Simulation summary

formula  space group  functional  result
monoclinic PuKRbCl6  Cc  r2SCAN+U  abs(m_spin) on Pu (SOC) 3.68 μ_B; total m_s (with SOC) 3.86 μB per formula unit
rhombohedral Pu2BrCl4  R-3m  r2SCAN+rVV10  abs(m_spin) on Pu (SOC) 5.01 μ_B; total m_s (with SOC) 10.72 μB per formula unit
tetragonal Au12Pd3Mn  P4/mmm  r²SCAN  abs(m_spin) on Mn (SOC) 4.36 μ_B
RbCrW2O8  P-3m1  r2SCAN+U  abs(m_spin) on Cr (SOC) 2.38 μ_B